First-principles data

Crystal	Theory	Remark	Result
Pt/Mo(211) (single adatom)	transition-state theory on PBEsol with r2SCAN+rVV10's prefactor	the same calculation in r2SCAN+rVV10 missed its lab check on barriers; the prefactor is assumed, and may be tenfold off	kex per path, adatom ↔ surface atom (T = 25 °C) 3.8e-13 s⁻¹; kex per path, adatom ↔ surface atom (T = 100 °C) 3.3e-08 s⁻¹; kex per path, adatom ↔ surface atom (T = 250 °C) 0.014 s⁻¹; kex per path, adatom ↔ surface atom (T = 400 °C) 18 s⁻¹
Ta/Au(111) (single adatom)	transition-state theory on r2SCAN+rVV10	this method missed its lab check on barriers; the adatom is metastable, as it's lower once it enters or rearranges the surface; the prefactor is assumed, and may be tenfold off; only a scale, as the barrier is under 3 kT	kex per path, adatom ↔ surface atom (T = 250 °C) 9.7e+11 s⁻¹; kex per path, adatom ↔ surface atom (T = 400 °C) 2.1e+12 s⁻¹
a single Mn adatom on Cu(110) under 1.5% of biaxial compression	transition-state theory on r2SCAN+rVV10	not checked against measurements; the prefactor is assumed, and may be tenfold off	kex per path, adatom ↔ surface atom (T = 25 °C) 3.7e+08 s⁻¹; kex per path, adatom ↔ surface atom (T = 100 °C) 2.1e+09 s⁻¹; kex per path, adatom ↔ surface atom (T = 250 °C) 1.5e+10 s⁻¹; kex per path, adatom ↔ surface atom (T = 400 °C) 4.4e+10 s⁻¹